Relaxed structures from a DFT study of a Ge vacancy near the interface of SiO2 on relaxed Si0.25Ge0.75(001)

They can include metastable forms and reference structures, such as a clean host or a free molecule. Learned potentials proposed many of the starting structures, and made any amorphous part.

A periodic cell (Ge69H4O72Si66, charge +1, net moment 1 μB), relaxed in r2SCAN:
211
Lattice="11.2212 0 0 0 11.2212 0 0.0683 0.5976 30.4881" pbc="T T T"
O 10.708 5.152 0.256
O 3.463 0.093 0.385
O 11.188 0.244 0.386
Ge 6.644 1.191 0.384
Ge 1.701 7.327 0.499
O 5.186 9.406 0.548
Si 4.851 4.871 0.723
Si 6.709 6.478 0.669
Si 10.068 10.323 0.764
Si 9.497 4.319 0.983
Si 0.726 1.522 1.083
Si 5.933 8.49 1.683
Si 2.743 0.498 1.831
Ge 8.415 0.361 1.881
Ge 5.746 2.975 1.876
Ge 3.007 5.845 1.911
Ge 0.14 8.631 1.905
Ge 8.334 5.868 2.277
Ge 9.976 2.292 2.494
Ge 1.643 10.037 3.218
Ge 7.168 9.966 3.239
Ge 4.252 1.664 3.293
Ge 1.563 4.397 3.272
Ge 4.412 7.33 3.269
Ge 9.94 7.298 3.391
Ge 7.078 4.267 3.525
Ge 5.683 0.146 4.624
Si 8.751 2.991 4.649
Ge 0.211 0.172 4.705
Si 2.938 3.061 4.73
Ge 0.122 5.788 4.697
Si 3.009 8.675 4.715
Si 8.555 8.687 4.745
Ge 5.651 5.816 4.788
Ge 7.239 1.556 5.96
Ge 1.581 7.244 6.048
Ge 1.538 1.661 6.09
Si 4.287 4.411 6.145
Si 9.973 4.397 6.105
Ge 7.16 7.241 6.094
Si 4.329 10.036 6.104
Si 9.935 10.056 6.081
Ge 5.781 2.996 7.423
Ge 2.942 0.18 7.516
Ge 8.556 0.181 7.507
Ge 0.114 3.022 7.531
Ge 2.911 5.803 7.533
Ge 8.551 5.788 7.494
Ge 0.137 8.637 7.479
Ge 5.714 8.635 7.505
Ge 4.341 1.635 8.915
Ge 9.921 1.613 8.947
Ge 7.144 4.38 8.929
Ge 4.298 7.241 8.939
Ge 9.913 7.235 8.925
Ge 7.131 10.013 8.938
Ge 1.517 4.401 8.967
Ge 1.533 10.008 8.957
Si 2.945 3.025 10.333
Si 8.542 3.004 10.342
Ge 5.684 5.782 10.335
Si 8.506 8.62 10.329
Ge 0.067 5.781 10.36
Si 2.923 8.611 10.366
Ge 0.091 11.404 10.378
Ge 5.71 11.409 10.362
Ge 1.548 1.639 11.747
Si 4.278 4.399 11.729
Si 9.883 4.369 11.738
Ge 1.507 7.188 11.735
Ge 7.097 7.22 11.726
Si 4.301 9.995 11.723
Si 9.871 9.982 11.7
Ge 7.149 1.635 11.752
Ge 5.71 3.077 13.128
Ge 8.481 5.756 13.113
Ge 11.223 8.562 13.073
Ge 2.957 11.4 13.129
Ge 8.538 11.38 13.148
Ge 0.08 3.032 13.172
Ge 2.877 5.733 13.177
Ge 5.642 8.596 13.164
Ge 1.434 9.97 14.406
Ge 4.386 1.628 14.546
Ge 9.894 1.617 14.601
Ge 7.052 4.487 14.646
Ge 9.868 7.115 14.555
Ge 4.183 7.204 14.615
Ge 7.136 9.947 14.563
Ge 1.482 4.366 14.706
Si 8.527 8.542 15.946
Si 2.694 8.599 15.916
Ge 0.115 11.351 15.94
Si 2.91 2.873 16.006
Si 8.464 3.033 15.953
Ge 5.799 11.396 15.977
Ge 0.045 5.829 16.14
Ge 5.611 5.923 16.114
Ge 3.819 10.377 17.004
Si 2.08 0.858 17.104
Si 10.328 9.531 17.127
Si 7.248 1.585 17.338
Si 4.3 4.288 17.33
Si 0.858 7.847 17.287
Ge 9.924 4.196 17.483
Si 7.072 7.386 17.458
H 10.945 3.14 17.931
O 8.459 0.94 18.273
O 3.356 5.118 18.43
O 7.76 6.246 18.38
Si 5.55 2.669 18.54
O 6.489 8.496 18.53
H 4.033 10.024 18.471
O 9.885 9.964 18.657
O 1.9 0.786 18.761
O 1.022 7.698 18.94
O 4.419 1.554 18.984
Si 8.876 5.463 19.245
Si 8.986 11.101 19.383
O 0.927 5.175 19.518
Si 2.965 1.571 19.704
O 2.361 3.049 19.74
Si 2.434 4.631 19.675
O 9.961 6.553 19.78
O 6.123 3.277 19.924
Si 0.346 6.624 19.956
Si 6.631 9.171 20.006
O 7.646 10.425 19.995
O 9.906 0.61 20.515
O 8.12 4.825 20.541
O 5.166 9.667 20.527
Si 6.65 4.321 21.02
O 3 5.128 21.088
O 5.58 5.529 21.132
O 7.184 8.116 21.122
O 3.136 1.03 21.199
O 3.896 7.536 21.414
O 0.716 6.901 21.495
Si 4.168 5.987 21.766
Si 4.373 9.028 21.804
Si 10.487 11.425 21.985
O 10.083 9.867 22.145
O 3.078 9.882 22.233
O 0.875 11.509 22.206
O 6.73 3.523 22.41
Si 2.483 11.39 22.395
Si 6.928 8.126 22.731
O 5.496 8.872 22.992
O 9.741 1.107 23.102
Si 0.391 6.64 23.054
O 6.915 6.598 23.251
O 10.964 5.19 23.404
O 4.063 5.724 23.362
O 10.442 7.644 23.483
O 8.088 8.904 23.534
Si 9.693 9.047 23.474
O 2.975 0.698 23.842
Si 6.411 3.099 23.933
O 1.742 6.851 23.919
O 5.013 2.32 24.125
Si 9.131 1.792 24.437
O 7.545 2.035 24.352
O 9.832 3.219 24.64
Si 3.081 6.213 24.566
Si 10.082 4.798 24.712
Si 7.13 5.928 24.714
O 6.411 4.474 24.806
O 10.214 9.814 24.766
Si 3.946 1.408 24.928
O 8.715 5.656 24.877
O 3.864 7.345 25.419
O 2.705 4.971 25.527
O 9.362 0.849 25.735
O 3.031 2.38 25.843
O 6.492 6.994 25.778
O 4.668 11.573 25.946
O 10.955 5.1 26.039
Si 10.207 10.738 26.057
Si 5.104 7.577 26.437
O 0.519 11.148 26.363
Si 3.109 3.812 26.575
O 5.107 9.145 26.873
O 4.589 4.106 27.153
Si 4.42 10.584 27.219
O 9.625 9.874 27.312
O 2.821 10.464 27.434
Si 10.699 5.009 27.618
Si 1.369 11.078 27.732
O 4.886 6.687 27.776
O 2.175 3.764 27.887
O 9.209 5.554 27.964
O 10.875 3.478 28.167
Si 5.178 5.155 28.219
O 6.753 4.8 28.293
O 0.55 5.993 28.348
O 1.377 1.332 28.376
Si 1.084 2.885 28.682
Si 10.289 9.517 28.745
O 0.612 10.035 28.725
O 4.974 11.168 28.654
Si 8.018 5.452 29.037
O 10.303 7.963 29.191
H 7.299 2.356 29.585
O 4.513 4.993 29.687
Si 0.174 6.837 29.681
O 7.52 6.884 29.669
O 9.473 10.342 29.875
O 1.15 3.105 30.303
O 8.527 4.492 30.262
H 2.7 8.916 30.298
Si 4.987 11.419 30.272

A periodic cell (Ge69H4O72Si66, charge +3, net moment 1 μB), relaxed in r2SCAN:
211
Lattice="11.2212 0 0 0 11.2212 0 0.0683 0.5976 30.4881" pbc="T T T"
O 10.745 5.307 0.162
O 3.488 0.045 0.409
O 11.108 0.301 0.409
Ge 6.668 1.157 0.427
Ge 1.742 7.375 0.429
O 5.228 9.353 0.537
Si 4.864 4.833 0.694
Si 6.738 6.415 0.651
Si 9.567 4.46 0.838
Si 10.041 10.316 0.756
Si 0.708 1.546 1.073
Si 5.923 8.43 1.698
Si 2.732 0.46 1.828
Ge 5.735 2.942 1.884
Ge 3 5.833 1.852
Ge 0.16 8.632 1.868
Ge 8.376 0.238 1.954
Ge 8.354 5.801 2.332
Ge 10.028 1.814 2.969
Ge 1.581 4.382 3.233
Ge 1.628 10.021 3.231
Ge 4.236 1.637 3.291
Ge 4.386 7.288 3.253
Ge 7.128 9.871 3.268
Ge 9.984 7.281 3.37
Ge 7.063 4.197 3.54
Ge 5.662 0.106 4.637
Ge 0.113 0.242 4.569
Si 2.922 3.038 4.729
Si 8.69 2.953 4.726
Ge 0.134 5.749 4.693
Si 2.992 8.653 4.685
Ge 5.654 5.788 4.764
Si 8.555 8.631 4.753
Ge 7.188 1.522 5.995
Ge 1.572 7.225 6.034
Si 9.943 10.056 6.024
Ge 1.508 1.618 6.051
Si 4.273 4.394 6.125
Si 9.957 4.382 6.106
Ge 7.153 7.202 6.098
Si 4.304 10.001 6.102
Ge 5.745 2.973 7.447
Ge 8.555 0.15 7.503
Ge 2.91 0.177 7.493
Ge 0.105 2.994 7.52
Ge 2.902 5.787 7.529
Ge 8.546 5.764 7.513
Ge 0.107 8.637 7.455
Ge 5.703 8.613 7.502
Ge 4.309 1.605 8.907
Ge 9.91 1.594 8.932
Ge 1.508 4.375 8.946
Ge 7.134 4.353 8.927
Ge 4.293 7.216 8.931
Ge 9.912 7.228 8.908
Ge 1.52 9.989 8.932
Ge 7.128 9.99 8.923
Si 8.502 8.605 10.345
Si 2.927 3.002 10.351
Si 8.533 2.98 10.362
Ge 0.06 5.768 10.365
Ge 5.676 5.765 10.352
Si 2.909 8.596 10.363
Ge 0.087 11.384 10.383
Ge 5.705 11.396 10.367
Ge 1.527 1.622 11.748
Si 4.27 4.378 11.729
Si 9.881 4.356 11.734
Ge 1.504 7.172 11.727
Ge 7.094 7.205 11.724
Si 4.292 9.977 11.708
Si 9.866 9.972 11.698
Ge 7.136 1.612 11.757
Ge 8.475 5.744 13.134
Ge 11.22 8.549 13.097
Ge 2.953 11.384 13.139
Ge 0.071 3.019 13.2
Ge 5.702 3.063 13.158
Ge 2.869 5.719 13.2
Ge 5.63 8.586 13.18
Ge 8.535 11.368 13.177
Ge 1.434 9.963 14.411
Ge 4.375 1.606 14.557
Ge 9.891 1.605 14.623
Ge 9.866 7.1 14.563
Ge 4.176 7.198 14.624
Ge 7.133 9.927 14.57
Ge 1.476 4.356 14.724
Ge 7.048 4.478 14.664
Si 2.692 8.598 15.932
Si 2.911 2.86 16.028
Si 8.466 3.035 15.98
Si 8.52 8.526 15.963
Ge 0.117 11.339 15.962
Ge 5.791 11.378 15.999
Ge 5.604 5.92 16.139
Ge 11.255 5.816 16.168
Ge 3.817 10.366 17.038
Si 2.082 0.849 17.136
Si 10.319 9.519 17.14
Si 7.246 1.575 17.345
Si 0.852 7.846 17.292
Si 4.288 4.291 17.351
Ge 9.921 4.188 17.528
Si 7.065 7.386 17.488
H 10.948 3.129 17.952
O 8.467 0.93 18.253
O 3.338 5.126 18.431
O 7.756 6.233 18.386
O 6.49 8.504 18.541
H 4.037 10.003 18.5
Si 5.548 2.667 18.56
O 9.869 9.949 18.66
O 1.899 0.79 18.784
O 1.029 7.714 18.933
O 4.411 1.567 19.006
Si 8.876 5.481 19.279
Si 8.984 11.103 19.386
O 0.917 5.2 19.531
Si 2.955 1.588 19.733
O 2.348 3.065 19.738
Si 2.422 4.648 19.692
O 9.961 6.584 19.776
O 6.173 3.283 19.909
Si 0.346 6.655 19.965
Si 6.625 9.188 20.021
O 7.633 10.448 19.989
O 9.919 0.619 20.492
O 5.156 9.677 20.528
O 8.128 4.848 20.575
Si 6.651 4.331 21.031
O 2.994 5.15 21.095
O 5.572 5.53 21.105
O 7.188 8.138 21.131
O 3.128 1.055 21.226
O 3.91 7.548 21.441
O 0.726 6.973 21.488
Si 4.176 5.995 21.774
Si 4.374 9.046 21.82
Si 10.482 11.436 21.973
O 10.061 9.881 22.126
O 3.073 9.896 22.238
O 0.867 11.516 22.214
O 6.694 3.532 22.416
Si 2.474 11.399 22.414
Si 6.929 8.149 22.743
Si 0.416 6.689 23.047
O 5.507 8.914 23
O 9.717 1.127 23.067
O 6.878 6.616 23.248
O 10.956 5.244 23.338
O 4.085 5.71 23.367
O 10.504 7.709 23.527
Si 9.704 9.082 23.478
O 8.104 8.893 23.553
O 2.968 0.703 23.862
Si 6.397 3.111 23.946
O 1.772 6.848 23.909
O 4.987 2.357 24.164
O 7.518 2.025 24.341
Si 9.114 1.834 24.39
O 9.776 3.283 24.531
Si 10.071 4.846 24.637
Si 3.099 6.202 24.564
Si 7.133 5.953 24.707
O 10.215 9.907 24.74
O 6.443 4.487 24.818
O 8.727 5.728 24.849
Si 3.936 1.412 24.948
O 3.874 7.33 25.431
O 2.713 4.959 25.524
O 9.412 0.956 25.719
O 6.504 7.007 25.791
O 3.009 2.36 25.884
O 10.971 5.097 25.962
Si 10.231 10.831 26.026
O 4.674 11.575 25.956
Si 5.111 7.576 26.445
O 0.55 11.203 26.357
Si 3.116 3.808 26.576
O 5.095 9.139 26.897
O 4.611 4.088 27.129
Si 4.43 10.589 27.227
O 9.621 9.985 27.283
Si 10.727 5.051 27.535
O 2.832 10.502 27.476
Si 1.383 11.135 27.733
O 4.907 6.673 27.788
O 2.206 3.804 27.915
O 9.239 5.606 27.894
O 10.894 3.544 28.147
Si 5.202 5.134 28.188
O 0.583 6.055 28.24
O 6.784 4.784 28.262
O 1.379 1.381 28.406
Si 1.088 2.936 28.679
Si 10.281 9.599 28.698
O 0.602 10.113 28.734
O 5.007 11.164 28.666
Si 8.051 5.464 28.954
O 10.318 8.029 29.087
Si 0.234 6.951 29.535
H 7.386 2.32 29.66
O 4.557 4.936 29.667
O 7.555 6.865 29.66
O 9.449 10.359 29.866
O 8.619 4.513 30.19
O 1.103 3.154 30.316
H 2.778 8.986 30.318
Si 5.013 11.378 30.279

A periodic cell (Ge69H4O72Si66, charge +4), relaxed in r2SCAN:
211
Lattice="11.2212 0 0 0 11.2212 0 0.0683 0.5976 30.4881" pbc="T T T"
O 10.762 5.303 0.177
O 3.493 0.045 0.408
O 11.103 0.291 0.393
Ge 6.669 1.166 0.411
Ge 1.727 7.402 0.407
O 5.232 9.361 0.532
Si 6.745 6.425 0.639
Si 4.887 4.827 0.684
Si 10.032 10.311 0.742
Si 9.566 4.466 0.832
Si 0.713 1.528 1.042
Si 5.937 8.441 1.684
Si 2.736 0.458 1.822
Ge 3.021 5.869 1.798
Ge 8.381 0.251 1.931
Ge 5.746 2.945 1.879
Ge 0.161 8.646 1.859
Ge 8.353 5.804 2.325
Ge 10.03 1.823 2.962
Ge 1.626 10.028 3.229
Ge 4.242 1.641 3.276
Ge 4.409 7.303 3.269
Ge 7.131 9.89 3.261
Ge 1.761 4.612 3.438
Ge 9.969 7.306 3.35
Ge 7.067 4.202 3.539
Ge 5.661 0.113 4.633
Ge 0.105 0.248 4.558
Si 8.686 2.953 4.721
Ge 0.076 5.791 4.725
Si 8.548 8.647 4.747
Si 2.992 8.662 4.678
Si 2.948 3.012 4.759
Ge 5.662 5.789 4.769
Ge 7.188 1.523 5.998
Si 9.94 10.063 6.024
Ge 1.488 1.614 6.062
Si 4.291 4.409 6.149
Si 9.942 4.369 6.127
Ge 1.596 7.243 6.058
Ge 7.155 7.214 6.099
Si 4.306 10.006 6.102
Ge 2.908 0.178 7.49
Ge 8.553 0.151 7.503
Ge 0.104 2.997 7.533
Ge 5.748 2.966 7.455
Ge 2.902 5.785 7.543
Ge 8.538 5.77 7.517
Ge 0.095 8.644 7.455
Ge 5.701 8.618 7.502
Ge 4.307 1.602 8.912
Ge 9.905 1.592 8.938
Ge 7.13 4.358 8.933
Ge 4.298 7.222 8.938
Ge 9.91 7.229 8.912
Ge 1.523 9.989 8.931
Ge 7.128 9.993 8.926
Ge 1.507 4.375 8.958
Si 8.499 8.606 10.345
Si 2.924 2.999 10.356
Si 8.529 2.98 10.365
Ge 0.057 5.771 10.369
Ge 5.672 5.766 10.359
Si 2.905 8.598 10.364
Ge 0.083 11.381 10.383
Ge 5.703 11.395 10.369
Ge 1.528 1.614 11.749
Si 4.27 4.373 11.733
Si 9.88 4.357 11.735
Ge 1.505 7.172 11.728
Ge 7.098 7.204 11.728
Si 4.292 9.975 11.708
Si 9.866 9.967 11.698
Ge 7.134 1.611 11.759
Ge 8.474 5.743 13.139
Ge 11.218 8.547 13.104
Ge 2.951 11.378 13.141
Ge 0.068 3.014 13.202
Ge 5.7 3.06 13.166
Ge 2.867 5.717 13.203
Ge 5.626 8.583 13.183
Ge 8.535 11.367 13.18
Ge 1.437 9.957 14.414
Ge 4.375 1.596 14.559
Ge 9.893 1.597 14.627
Ge 9.869 7.095 14.566
Ge 4.176 7.194 14.626
Ge 7.138 9.919 14.569
Ge 1.477 4.353 14.724
Ge 7.05 4.475 14.667
Si 2.692 8.592 15.938
Si 2.91 2.85 16.029
Si 8.469 3.035 15.986
Si 8.519 8.52 15.967
Ge 0.117 11.331 15.967
Ge 5.788 11.369 16.005
Ge 5.605 5.915 16.144
Ge 11.253 5.807 16.177
Ge 3.819 10.357 17.048
Si 2.084 0.84 17.141
Si 10.317 9.511 17.147
Si 7.251 1.569 17.342
Si 4.284 4.29 17.349
Si 0.853 7.841 17.298
Ge 9.925 4.178 17.541
Si 7.064 7.383 17.496
H 10.953 3.117 17.952
O 8.472 0.926 18.246
O 3.334 5.124 18.423
O 7.759 6.223 18.378
O 6.49 8.501 18.544
H 4.044 9.993 18.508
Si 5.546 2.661 18.562
O 9.864 9.943 18.661
O 1.9 0.782 18.785
O 1.032 7.71 18.934
O 4.409 1.563 19.003
Si 8.875 5.48 19.286
Si 8.982 11.1 19.389
O 0.914 5.197 19.522
Si 2.953 1.585 19.737
O 2.347 3.062 19.723
Si 2.418 4.646 19.688
O 9.962 6.585 19.768
O 6.179 3.286 19.898
Si 0.347 6.651 19.968
Si 6.622 9.188 20.026
O 7.624 10.452 19.982
O 9.917 0.619 20.489
O 5.152 9.676 20.525
O 8.128 4.847 20.578
Si 6.649 4.33 21.031
O 2.994 5.147 21.088
O 5.569 5.528 21.099
O 7.19 8.142 21.134
O 3.125 1.057 21.228
O 3.907 7.546 21.434
O 0.728 6.964 21.488
Si 4.173 5.994 21.769
Si 4.369 9.044 21.819
Si 10.477 11.433 21.973
O 10.054 9.877 22.119
O 3.068 9.894 22.234
O 0.862 11.513 22.208
O 6.689 3.526 22.412
Si 2.468 11.396 22.414
Si 6.927 8.152 22.746
Si 0.41 6.682 23.048
O 5.502 8.913 22.998
O 9.71 1.122 23.065
O 6.878 6.617 23.247
O 10.954 5.235 23.335
O 4.081 5.71 23.361
O 10.49 7.698 23.516
Si 9.701 9.078 23.473
O 8.101 8.897 23.558
O 2.959 0.699 23.861
Si 6.391 3.107 23.944
O 1.765 6.846 23.911
O 4.981 2.354 24.16
O 7.514 2.025 24.341
Si 9.108 1.827 24.389
O 9.779 3.272 24.538
Si 10.068 4.836 24.633
Si 3.096 6.202 24.56
Si 7.131 5.948 24.703
O 10.231 9.899 24.731
O 6.434 4.485 24.812
O 8.723 5.715 24.849
Si 3.93 1.408 24.942
O 3.873 7.329 25.427
O 2.716 4.958 25.521
O 9.401 0.941 25.715
O 6.503 7 25.792
O 3.005 2.355 25.884
O 10.973 5.093 25.956
Si 10.23 10.822 26.018
O 4.666 11.57 25.95
Si 5.11 7.574 26.439
O 0.544 11.203 26.362
Si 3.117 3.804 26.568
O 5.093 9.135 26.898
O 4.61 4.08 27.13
Si 4.426 10.585 27.218
O 9.62 9.969 27.273
Si 10.729 5.044 27.527
O 2.83 10.495 27.486
Si 1.38 11.129 27.734
O 4.903 6.672 27.785
O 2.206 3.803 27.908
O 9.244 5.606 27.891
O 10.892 3.539 28.147
Si 5.199 5.133 28.179
O 0.584 6.046 28.241
O 6.782 4.784 28.264
O 1.38 1.374 28.414
Si 1.091 2.933 28.666
Si 10.275 9.589 28.688
O 0.595 10.108 28.738
O 5.008 11.167 28.658
Si 8.052 5.467 28.943
O 10.313 8.021 29.093
Si 0.229 6.942 29.528
H 7.385 2.342 29.65
O 4.558 4.939 29.665
O 7.561 6.87 29.653
O 9.436 10.346 29.859
O 8.619 4.52 30.187
O 1.11 3.154 30.31
H 2.788 8.996 30.313
Si 5.014 11.383 30.264

A periodic cell (Ge69H4O72Si66, charge +2), relaxed in r2SCAN:
211
Lattice="11.2212 0 0 0 11.2212 0 0.0683 0.5976 30.4881" pbc="T T T"
O 10.839 5.37 0.044
O 11.024 0.453 0.337
O 3.45 0.084 0.358
Ge 1.711 7.492 0.387
Ge 6.599 1.207 0.462
Si 0.696 1.821 0.468
O 5.224 9.368 0.545
Si 9.9 4.244 0.726
Si 4.925 4.864 0.701
Si 6.862 6.373 0.689
Si 10.063 10.421 0.759
O 10.887 2.976 1.14
Si 2.598 0.673 1.67
Ge 2.998 5.904 1.749
Si 5.928 8.394 1.666
Ge 8.284 0.19 1.94
Ge 5.71 2.98 1.935
Ge 0.139 8.713 1.869
Ge 8.563 5.575 2.201
Ge 1.593 10.16 3.173
Ge 4.151 1.665 3.25
Ge 4.369 7.326 3.267
Ge 9.914 7.287 3.297
Ge 7.04 9.829 3.312
Ge 1.762 4.679 3.449
Ge 7.078 4.251 3.535
Ge 9.531 1.429 3.597
Ge 5.568 0.121 4.622
Si 2.939 8.73 4.633
Ge 0.096 0.186 4.697
Ge 0.036 5.829 4.714
Si 8.522 8.612 4.746
Si 2.916 3.052 4.764
Ge 5.646 5.81 4.75
Si 8.483 3.029 4.954
Ge 1.567 7.272 6.048
Ge 7.04 1.474 6.121
Ge 1.466 1.659 6.113
Ge 7.12 7.213 6.125
Si 4.251 10.008 6.12
Si 9.882 9.986 6.115
Si 4.281 4.426 6.162
Si 9.929 4.412 6.197
Ge 2.874 0.191 7.511
Ge 5.668 2.993 7.527
Ge 2.883 5.815 7.527
Ge 0.071 8.612 7.509
Ge 5.665 8.63 7.507
Ge 8.502 11.349 7.541
Ge 0.073 3.015 7.573
Ge 8.506 5.798 7.557
Ge 4.252 1.601 8.973
Ge 9.87 1.59 8.968
Ge 1.489 4.406 8.983
Ge 7.106 4.366 8.975
Ge 4.27 7.231 8.961
Ge 9.875 7.227 8.984
Ge 1.491 9.996 8.966
Ge 7.078 9.979 8.979
Si 2.889 3.025 10.37
Si 8.503 2.983 10.37
Ge 0.034 5.769 10.391
Ge 5.644 5.774 10.362
Si 2.885 8.61 10.372
Si 8.464 8.612 10.37
Ge 0.049 11.386 10.393
Ge 5.665 11.402 10.39
Si 4.264 9.98 11.745
Si 9.832 9.976 11.73
Ge 1.5 1.627 11.77
Ge 7.11 1.62 11.781
Si 9.853 4.347 11.763
Si 4.246 4.386 11.757
Ge 1.483 7.184 11.753
Ge 7.065 7.2 11.757
Ge 8.448 5.735 13.134
Ge 11.198 8.556 13.087
Ge 2.927 11.4 13.144
Ge 0.047 3.019 13.202
Ge 5.68 3.07 13.155
Ge 2.85 5.73 13.197
Ge 5.609 8.584 13.178
Ge 8.507 11.379 13.176
Ge 1.405 9.973 14.417
Ge 4.357 1.623 14.572
Ge 9.861 1.612 14.632
Ge 9.847 7.098 14.557
Ge 4.164 7.196 14.637
Ge 7.102 9.933 14.574
Ge 1.466 4.357 14.726
Ge 7.024 4.473 14.679
Si 8.508 8.531 15.935
Si 2.675 8.604 15.914
Si 2.898 2.879 16.041
Si 8.446 3.032 15.988
Ge 0.093 11.352 15.958
Ge 5.769 11.381 15.989
Ge 11.243 5.819 16.145
Ge 5.585 5.917 16.144
Ge 3.788 10.377 17.024
Si 2.055 0.866 17.128
Si 10.304 9.518 17.117
Si 7.225 1.561 17.343
Si 0.84 7.844 17.263
Si 4.285 4.294 17.39
Ge 9.91 4.206 17.515
Si 7.064 7.386 17.453
H 10.937 3.153 17.957
O 8.43 0.899 18.27
O 7.764 6.272 18.398
O 3.336 5.101 18.499
O 6.47 8.522 18.486
H 4.003 10.016 18.489
Si 5.554 2.659 18.565
O 9.862 9.928 18.65
O 1.876 0.804 18.782
O 1.02 7.712 18.907
O 4.387 1.581 18.994
Si 8.88 5.498 19.274
Si 8.977 11.073 19.384
O 0.913 5.214 19.599
Si 2.942 1.582 19.732
O 2.318 3.051 19.815
Si 2.407 4.635 19.751
O 9.961 6.592 19.81
O 6.218 3.193 19.939
Si 0.347 6.687 19.973
Si 6.615 9.151 19.983
O 7.649 10.392 20.021
O 9.93 0.593 20.482
O 5.153 9.639 20.517
O 8.129 4.843 20.562
Si 6.678 4.276 21.031
O 7.147 8.035 21.049
O 5.551 5.433 21.091
O 3.158 1.005 21.207
O 2.965 5.132 21.168
O 0.739 7.095 21.479
O 3.945 7.497 21.478
Si 4.195 5.937 21.804
Si 4.402 9.007 21.823
Si 10.518 11.428 21.956
O 10.075 9.884 22.138
O 0.906 11.476 22.207
O 3.114 9.863 22.273
O 6.773 3.503 22.434
Si 2.514 11.372 22.411
Si 6.933 8.036 22.661
Si 0.509 6.786 23.046
O 5.562 8.871 22.977
O 9.798 1.151 23.052
O 6.835 6.514 23.196
O 10.985 5.367 23.283
O 4.156 5.646 23.403
O 8.163 8.686 23.442
Si 9.712 9.079 23.481
O 10.732 7.871 23.673
O 3.012 0.71 23.85
O 1.887 6.835 23.88
Si 6.489 3.071 23.961
O 5.08 2.314 24.171
Si 9.219 1.891 24.363
O 7.61 1.983 24.368
O 9.785 3.383 24.376
Si 10.111 4.927 24.571
Si 3.176 6.18 24.586
Si 7.172 5.934 24.675
O 6.552 4.442 24.845
O 8.778 5.817 24.793
O 9.878 10.004 24.757
Si 3.992 1.401 24.941
O 3.942 7.318 25.447
O 2.768 4.97 25.579
O 9.657 1.142 25.737
O 6.561 7.003 25.75
O 3.091 2.378 25.87
O 11.012 5.107 25.904
Si 10.227 10.883 26.015
O 4.693 11.548 25.96
O 0.613 10.945 26.226
Si 5.191 7.563 26.445
Si 3.204 3.804 26.605
O 5.176 9.126 26.904
O 4.704 4.084 27.141
Si 4.468 10.556 27.228
O 9.585 10.159 27.326
Si 10.798 5.107 27.485
O 2.87 10.399 27.457
Si 1.413 11.043 27.623
O 5.028 6.658 27.789
O 9.302 5.623 27.861
O 2.315 3.769 27.963
O 1.385 1.354 28.115
O 10.997 3.611 28.12
O 0.639 6.168 28.131
Si 5.311 5.119 28.206
O 6.881 4.734 28.304
Si 1.145 2.866 28.625
Si 10.264 9.683 28.704
O 0.6 10.163 28.727
O 5.007 11.158 28.67
Si 8.169 5.413 28.981
O 10.307 8.097 29.006
Si 0.252 7.04 29.443
H 7.391 2.333 29.719
O 4.634 4.942 29.674
O 7.641 6.806 29.677
O 9.445 10.404 29.902
O 8.813 4.425 30.128
H 2.802 9.089 30.349
Si 4.985 11.39 30.285
